DFT results

formula  system  functional  remark  base-10 logarithm of the unimolecular rate constant from the adsorbed state in s⁻¹ at 250 °C
hydroxylated monoclinic HfO2(-111), with 2.3 terminal OH and 2.3 bridging OH per nm²  reaction O-H* + HfCl4 → O-HfCl3* + HCl at a full inhibitor layer of butanethiol (bound by BuSH + OH* → C4H9S* + H2O; 3.8 per nm²), 1.31 nm² cell, gas at 10 Pa  transition-state theory on rev-vdW-DF2//r2SCAN+rVV10  not checked against measurements; from a constrained structure, not a true saddle; the true top may be higher; with estimated vibrations  -1.6
bare Ru(0001)  reaction [C4H9S]* + Si(OH)(OtBu)3 → OH* + [C4H9S]Si(OtBu)3 (Si(OH)(OtBu)3 = tris(tert-butoxy)(hydroxy)silane) at a full inhibitor layer of butanethiol (bound by BuSH → C4H9S* + ½ H2; 5.7 per nm²), 1.57 nm² cell, gas at 10 Pa  transition-state theory on optB88-vdW//r2SCAN+rVV10  not checked against measurements; a surface atom is drawn up, over an unknown barrier; an inhibitor lifts off the surface, over an unknown barrier; from a constrained structure, not a true saddle; its electronic state is in doubt; with estimated vibrations  -61.0
bare W(110)  reaction Mo(NtBu)2(NMe2)2 → Mo(NtBu)2(NMe2)* + NMe2* (Mo(NtBu)2(NMe2)2 = bis(tert-butylimido)bis(dimethylamido)molybdenum) at a full inhibitor layer of aniline (bound by aniline → C6H6N* + ½ H2; 2.7 per nm²), less one molecule per cell,, 1.48 nm² cell, gas at 10 Pa  transition-state theory on rev-vdW-DF2//r2SCAN+rVV10  not checked against measurements; an unconfirmed saddle; with estimated vibrations  -0.5
Cu(111) (clean surface)  reaction [C6H6N]* + CoCp(CO)2 → C5H5* + [C6H6N]Co(CO)2 (CoCp(CO)2 = dicarbonyl(cyclopentadienyl)cobalt) at a full inhibitor layer of aniline (bound by aniline → C6H6N* + ½ H2; 5.4 per nm²), in-plane cell area 1.48 nm², pressure of the gas 10 Pa  transition-state theory on rev-vdW-DF2//r2SCAN+rVV10  not checked against measurements; from a constrained structure, not a true saddle; the top may be a constrained point on the way into the layer; with estimated vibrations  -57.0
methylated a-SiO2 slab modeling SiOCH, bearing 2.8 Si-CH3 groups and 1.4 OH groups per nm²  reaction Ru(acac)2(CO)2 → Ru(acac)2(CO)* + CO (Ru(acac)2(CO)2 = bis(acetylacetonato)dicarbonylruthenium) at a full inhibitor layer of acetic acid (bound by AcOH + OH* → C2H3O2* + H2O; 0.7 per nm²), in-plane cell area 1.45 nm², pressure of the gas 10 Pa  transition-state theory on optB88-vdW//r2SCAN+rVV10  not checked against measurements; crowded by its periodic images; one patch of a glass that a learned potential made; the slab may have a lower form; with estimated vibrations  -9.0
TiN(111) with θ(O) = 1 at the next N sites and θ(H) = 1/3 on top of the O  reaction Ru(C6H6)(chd) → Ru(C6H6)* + chd (Ru(C6H6)(chd) = (benzene)(1,3-cyclohexadiene)ruthenium), in-plane cell area 0.93 nm², pressure of the gas 10 Pa  transition-state theory on optB88-vdW//r2SCAN+rVV10  r2SCAN+rVV10 missed its lab check on sticking probabilities; crowded by its periodic images; its electronic state is in doubt; with estimated vibrations  -11.1